Calculated properties

| Formula | Symmetry | Case | Functional | Remark | Magnetic moment [Bohr magnetons per atom] |
|---|---|---|---|---|---|
| CoN2Ti2 | I4/mmm, no. 139 | lattice parameters set to Hf2CoN2 values | HSE06 | doubtful | 0.23 |